First-principles data

Task: estimate the HSE06 result for the (P_Si + P_C) complex in 4H-SiC (hk configuration, C(h) and Si(k) sites, total magnetic moment 1 μ_B for q = +1 and 0 μ_B for q = 0) (remark: one charge is never the lowest (negative U); such values missed their lab check).
Answer: relaxation energy in charge state +1, from the equilibrium geometry of charge state 0 0.83 eV, Huang-Rhys parameter for charge state +1, from the relaxed geometry of charge state 0 17, effective phonon frequency ħΩ for charge state +1 in the +1/0 configuration coordinate diagram 46 meV, relaxation energy in charge state 0, from the equilibrium geometry of charge state +1 0.59 eV, Huang-Rhys parameter for charge state 0, from the relaxed geometry of charge state +1 11 and effective phonon frequency ħΩ for charge state 0 in the +1/0 configuration coordinate diagram 47 meV